Simulation summary

crystal & space group & theory & result \\
\hline
TaTi$_{3}$N & C2/m & r2SCAN & Ti 3d PDOS at E$_{F}$ (states/eV/Ti atom) 0.74; Ta 5d PDOS at E$_{F}$ (states/eV/Ta atom) 0.57; N 2p PDOS at E$_{F}$ (states/eV/N atom) 0.046 \\
RhSrSi$_{2}$ & R$\bar{3}$m & r2SCAN & Sr 4d PDOS at E$_{F}$ (states/eV/Sr atom) 0.48; Rh 4d PDOS at E$_{F}$ (states/eV/Rh atom) 0.72; Si 3p PDOS at E$_{F}$ (states/eV/Si atom) 0.50 \\
VAsO$_{2}$ & C2/m & r2SCAN+U & V 3d PDOS at E$_{F}$ (states/eV/V atom) 0.43; As 4s PDOS at E$_{F}$ (states/eV/As atom) 0.041; As 4p PDOS at E$_{F}$ (states/eV/As atom) 0.37; O 2p PDOS at E$_{F}$ (states/eV/O atom) 0.037 \\
Pt$_{6}$RhMo$_{2}$ & C2/m & r2SCAN & Mo 4d PDOS at E$_{F}$ (states/eV/Mo atom) 1.02; Rh 4d PDOS at E$_{F}$ (states/eV/Rh atom) 1.20; Pt 5d PDOS at E$_{F}$ (states/eV/Pt atom) 0.48 \\